First-principles data

RPBE//r2SCAN+rVV10 run on a-SiO2 with 4.1 Si-CH3 groups/nm², etch step (*O)3Si(CH3) + HF(g) + HF(g) → (*O)2SiF(CH3) + *OH + HF(g) (HF breaking the Si-O back bond, with a second HF as the proton's relay), initial d(Si-O) = 1.62, 1.64, 1.67 Å and d(Si-C) = 1.85 Å at the reacting Si, 1.62 Å bond broken, cell area 1.45 nm² (remark: not checked against measurements; a better way to the gas may need less; may include the release of crowding strain; one patch of a glass that a learned potential made; one site of one small amorphous model) finished: E_des of the gaseous product = 0.17 eV